DFT results

formula & space group & case & method & remark & result \\
\hline
zinc blende gallium monoarsenide & - & W interstitial, charge 0, atom: Ga with 4 As at 2.41 to 2.50 Å and 1 W at 2.56 Å, 2.6 Å from the defect & r²SCAN & - & ground-state Bader charge of Ga 0.60 e; Ga Bader charge variation ΔQ with respect to the perfect lattice -0.07 e \\
clean GaP(110) surface & - & surface Ga atom (bonded to 3 P; 0.6 Å below the surface's top heavy atom; one of 6 alike) & r2SCAN on r2SCAN+rVV10 geometries & - & Bader charge on Ga in the ground state 0.80 e; Bader charge of Ga with the core hole (hole charge included) 0.76 e \\
carbon & Fd-3m & Ga replacing C at the coherent twin interface with (111) twin plane, charge state -1 & r²SCAN & - & Q_Bader(Ga), site nearest the fault plane 1.32 e; nearest-neighbor distance of Ga on the site nearest the fault plane 1.782 Å; Bader charge of Ga far from the fault 1.33 e; distance between Ga and its closest neighboring atom, far from the fault 1.779 Å \\
InGaZnO4 (amorphous, 6.9 surface OH per nm²) & - & surface Ga atom (bonded to 5 O; 4.4 Å below the adsorbate-free surface's top heavy atom) beside reacted SiMe3Cl (split into C3H9Si (on O) and Cl (on In)), 0.86 nm⁻² coverage & r2SCAN on r2SCAN+rVV10 geometries & one small patch, and a learned potential made the glass; the surface is metastable, as it has a lower form; other products may be lower & Bader charge on Ga in the ground state 1.92 e; Bader charge of Ga with the core hole (hole charge included) 2.30 e \\
alpha-gallium mononitride & - & substitutional P impurity at the Ga site, charge +2, atom: Ga with 4 N at 1.92 to 2.07 Å, 3.2 Å from the defect & r²SCAN & - & ground-state Bader charge of Ga 1.62 e; Ga Bader charge variation ΔQ with respect to the perfect lattice 0.01 e \\
monoclinic gallia & - & substitutional Si impurity at the Ga site paired with a native O interstitial, charge -1, on the Ga site with 4 O at 1.84 to 1.87 Å, atom: Ga with 5 O at 1.87 to 1.99 Å, 1.9 Å from the defect & r²SCAN & - & ground-state Bader charge of Ga 1.95 e; Ga Bader charge variation ΔQ with respect to the perfect lattice 0.04 e \\
CuAu-I ordered GaInAs2 & - & Ga-on-As antisite defect, alternating In and Ga (001) planes (real alloy largely random), charge state 0 & r²SCAN & - & Q_Ga (Bader, single atom at r = 0.0 Å from the defect centre) -0.05 e; average Bader charge of 2 Ga atoms 2.4 Å from the defect center 0.47 e; average Bader charge of 2 In atoms 2.7 Å from the defect center 0.54 e; average Bader charge of 6 As atoms 3.9 Å from the defect center -0.68 e; average Bader charge of 2 As atoms 4.2 Å from the defect center -0.69 e; average Bader charge of 2 In atoms 4.5 Å from the defect center 0.71 e \\
α-quartz silicon(IV) oxide & - & substitutional Ga impurity at the Si site paired with a substitutional P impurity at the Si site, charge 0, atom: Ga with 4 O at 1.78 to 1.90 Å, part of the defect & r²SCAN & - & ground-state Bader charge of Ga 2.01 e \\
nickel monoaluminide & Pm-3m & substitutional Ga impurity at the Al site & r²SCAN & - & q_Bader(Ga) 0.18 e; magnetic moment on the Ga atom 0.0 μ_B; defect relaxation volume 0.3 Å³; closest Ga-Ni contact 2.48 Å; closest Ga-Al contact 2.87 Å \\
platinum & Fm-3m & Ga_Pt at the (111) intrinsic stacking fault & r²SCAN & - & Q_Bader(Ga), site nearest the fault plane 1.01 e; nearest-neighbor distance of Ga on the site nearest the fault plane 2.754 Å; Bader charge of Ga far from the fault 1.03 e; distance between Ga and its closest neighboring atom, far from the fault 2.746 Å; relaxation volume Ω_rel in the bulk-like region distant from the fault -1.4 Å³ \\
beta-Si3N4 (0001) (clean surface) & - & Ga atom (bonded to 3 N of the surface) of reacted GaMe3 (split into Ga (on N) and 3 × CH3 (on Si)), 0.67 nm⁻² coverage & r2SCAN on r2SCAN+rVV10 geometries & the surface is metastable, as it has a lower form; other products may be lower & Bader charge on Ga in the ground state 1.55 e; Bader charge of Ga with the core hole (hole charge included) 1.80 e; increase in the adsorbate's Bader electron population with the core hole (an overestimate of the charge transfer) 0.65 \\
AlN & P63mc & cleavage through a sheet of Ga on Al sites in the (10-10) plane, wurtzite structure, 1.62 Ga per nm² or 1 per 4 primitive cells of the plane, neutral cell, cut between atomic planes 1.79 Å apart, with Al and N outermost on both sides, with Ga in the crystal before cleaving & r²SCAN & - & q_Bader(Ga) 1.62 e; closest Ga-N contact 1.941 Å; sheet-normal dilatation 0.01 Å \\
lone gallium atom on a free-standing one-layer 1H-MoSe2 membrane with one missing Se atom in the top face & - & relaxed adsorption geometry, approach from above & r2SCAN+rVV10 & - & net atomic charge of Ga from Bader analysis 0.23 e; site-projected moment of Ga (Hirshfeld scheme) 0.77 μ_B; spin moment of the whole cell (N↑ − N↓) 3 μ_B; shortest Ga–Mo distance d_min 2.74 Å \\
single-atom Ga on a free-standing graphene monolayer with a 4-atom vacancy (central C + 3 first neighbours) & - & at its adsorption site & r2SCAN+rVV10 & - & net atomic charge of Ga from Bader analysis 0.59 e; site-projected moment of Ga (Hirshfeld scheme) 0.00 μ_B; spin moment of the whole cell (N↑ − N↓) 0 μ_B; shortest Ga–C distance d_min 2.41 Å \\
titanium disilicide & Fddd & interstitial Ga diffusion, lattice parameters a < b < c & r²SCAN & - & q_Bader(Ga) at the transition state -0.31 e; transition-state gallium magnetic moment 0.0 μ_B; saddle-point relaxation volume 22.0 Å³; shortest Ga–Si separation in the transition-state geometry 2.28 Å; shortest Ga–Ti separation in the transition-state geometry 2.47 Å \\
one Ga atom on suspended single-layer 1T-SnS2 with a closest-spaced pair of V_S, one per face & - & at its adsorption site & r2SCAN+rVV10 & - & net atomic charge of Ga from Bader analysis 0.57 e; shortest Ga–S distance d_min 2.60 Å; shortest Ga–Sn distance d_min 3.01 Å \\
NiSi & Pnma & Ga migration by the vacancy mechanism, on Si's site, paired with a vacancy of Si, axes b < a < c & r²SCAN & - & gallium Bader net charge in the minimum-energy state 0.44 e; local magnetic moment on Ga in the most stable configuration 0.0 μ_B; defect relaxation volume in the ground state -2.8 Å³; nearest gallium-nickel separation in the lowest-energy state 2.33 Å; nearest gallium-silicon separation in the lowest-energy state 2.60 Å \\